{"formula": "fluorine-passivated Si(100)-2×1 surface with one fluorine atom on each dimer atom", "case": "etch step (*Si)SiF3 + HCl(g) → *SiH + SiClF3(g) (HCl breaking the last Si-Si back bond; once the site has reacted with 2 F2), simulation cell of 1.18 nm²", "xc": "rev-vdW-DF2//r2SCAN+rVV10", "remark": "not checked against measurements", "reactant adsorption energy (negative if bound) [eV]": -0.13}
{"formula": "Si0.5Ge0.5(100)-(2×1), with one H on each dimer atom", "case": "etch step Cl2(g) → Cl (on a further Ge) + Cl (on a further Si), with the surface's Ge-Si parted (the first reaction of Cl2 near the Ge-Si dimer bond of (*Si)2(*SiH)GeH), starting geometry around one Ge atom: Ge-H bond of 1.54 Å, Ge-Si bonds of 2.40, 2.41 and 2.44 Å, in a cell of 1.22 nm²", "xc": "r2SCAN+rVV10", "remark": "not checked against measurements; one random arrangement of the alloy", "adsorption energy before reaction (negative if bound) [eV]": -0.26, "energy change from the separated reactants to the product [eV]": -3.25}
{"formula": "OH-terminated SiO2(101) (α-cristobalite, single silanols, 4.9 OH nm⁻²)", "case": "etch step (*O)2SiF2 + FNO(g) → (*O)SiF3 + *ONO (FNO breaking the Si-O back bond; once the site has reacted with 1 HF), simulation cell of 1.63 nm²", "xc": "rev-vdW-DF2//r2SCAN+rVV10", "remark": "not checked against measurements", "reactant adsorption energy (negative if bound) [eV]": -0.48, "E_rxn (product minus isolated reactants) [eV]": -0.15, "reaction energy E_rxn of product formation at the best site located, referenced to infinitely separated reactants [eV]": -0.20}
{"formula": "β-Si3N4(0001) with 6.0 NH2 and 6.0 NH per nm²", "case": "etch step (*N)SnF3 + HF(g) → *NH + SnF4(g) (HF breaking the last Sn-N back bond; once the site has reacted with 2 HF; Sn in place of the reacting Si atom; the site also has a dative bond to *NH; the site also has a dative bond to *NH2), 1.50 nm² cell", "xc": "RPBE//r2SCAN+rVV10", "remark": "not checked against measurements", "reactant adsorption energy (negative if bound) [eV]": -0.44, "ΔE_rxn with reactants and products at infinite separation [eV]": -0.25, "reaction energy from separated reactants to separated products at the most favorable site found [eV]": -0.32, "E(adsorbed products) − E(separated reactants) [eV]": -1.34, "energy required to desorb the volatile reaction product [eV]": 1.08}
{"formula": "otherwise H-covered 4H-SiC(0001)", "case": "reaction NH3(g) → NH2* + H* (dissociative adsorption) at two neighbouring top atoms (bare Si and bare Si), A = 0.98 nm² per surface cell", "xc": "RPBE//r2SCAN+rVV10", "remark": "not checked against measurements; its electronic state is in doubt", "adsorption energy before reaction (negative if bound) [eV]": -1.21, "energy change on going from the separated reactants to the product [eV]": -2.98}
{"formula": "bare wurtzite ZnO(10-10)", "case": "ligand transfer O* + Hhfac → O-H* + hfac*, which hands hfac to a top Zn atom (originally bonded to 3 O), 1.34 nm² cell", "xc": "rev-vdW-DF2//r2SCAN+rVV10", "remark": "not checked against measurements", "adsorption energy before reaction (negative if bound) [eV]": -1.00, "energy change from the separated reactants to the product [eV]": -2.03, "reaction energy (from the separated reactants to the product, in the surface's lowest form found) [eV]": -2.17}
{"formula": "hydroxylated β-Ga2O3(010) with 5.8 terminal and 5.8 bridging OH/nm²", "case": "reaction O-H* + TiCl4 → O-TiCl3* + HCl (first ligand exchange), A = 1.37 nm² per surface cell", "xc": "HSE06-D3(BJ)//r2SCAN+rVV10", "remark": "not checked against measurements", "adsorption energy before reaction (negative if bound) [eV]": -1.96, "reaction energy at the most stable site found, from separated reactants to separated products [eV]": -1.53}
{"formula": "bare anatase TiO2(001) surface", "case": "etch step CH3F(g) → CH3 (on 1 O) + F (on 1 Ti) (CH3F breaking its C-F bond), surface area of 1.28 nm² per cell", "xc": "HSE06-D3(BJ)//r2SCAN+rVV10", "remark": "not checked against measurements", "adsorption energy before reaction (negative if bound) [eV]": -0.75, "energy change from the separated reactants to the product [eV]": -2.64}
{"formula": "hydroxylated m-HfO2(-111) with 2.3 terminal and 2.3 bridging OH groups per nm²", "case": "reaction O-H* + AlMe3 → O-AlMe2* + CH4 (first ligand exchange), A = 1.31 nm² per surface cell", "xc": "RPBE//r2SCAN+rVV10", "remark": "not checked against measurements", "adsorption energy before reaction (negative if bound) [eV]": -0.23, "energy of the separated products relative to the separated reactants [eV]": -1.90, "reaction energy at the most stable site found, from separated reactants to separated products [eV]": -2.39, "reaction energy to the adsorbed product state, referenced to the separated reactants, before desorption [eV]": -1.81, "energy cost of desorbing the gaseous product from the surface [eV]": -0.09}
{"formula": "Ge(111) with a single hydrogen atom chemisorbed on each first-layer germanium atom", "case": "etch step (*Ge)3GeH + HBr(g) → (*Ge)2GeHBr + *GeH (HBr breaking the Ge-Ge back bond), simulation cell of 1.25 nm²", "xc": "HSE06-D3(BJ)//r2SCAN+rVV10", "remark": "not checked against measurements", "reactant adsorption energy (negative if bound) [eV]": -0.22, "E_rxn (product minus isolated reactants) [eV]": 0.17}
{"formula": "clean rutile GeO2(110) surface", "case": "etch step *Ge + *OH + HF(g) → *Ge-F + H2O(g) (HF turning OH into H2O; once the site has reacted with 1 HF), surface area of 1.07 nm² per cell", "xc": "HSE06-D3(BJ)//r2SCAN+rVV10", "remark": "not checked against measurements; sensitive to the slab's thickness", "adsorption energy before reaction (negative if bound) [eV]": -0.51, "ΔE (separated reactants → separated products) [eV]": 1.48, "reaction energy from the separated reactants to the separated products, at the best site found [eV]": 0.33, "reaction energy to the adsorbed products, referenced to the separated reactants, excluding desorption [eV]": -0.50}